Crystal, Symmetry, Functional, Result, expt.
CsCl-type mercuric telluride, -, r2SCAN+rVV10, E_f 0.2 eV/atom, HgTe (F-43m): formation enthalpy = -33.9 kJ/mol (298 K)
K2GeSi3O9, "P63/m, No. 176", r2SCAN, mean atomic volume 13 Å³/atom, -
potassium barium niobium oxide (KBaNbO4), "P4/nmm, No. 129", r2SCAN, density 5.02 g cm⁻³; crystal binding energy relative to isolated atoms 5.83 eV/atom, -
Zr-Rh-Cu compound Zr4RhCu, "I422, No. 97", PBEsol, logarithmic average phonon frequency ω_log 12.8 meV; defect-free London length λ_L 88 nm; ξ_clean 22 nm; relative spread of the superconducting gap Δ_k across the Fermi surface 25 %; twice the first moment of the Eliashberg function α²F(ω) 202 meV², -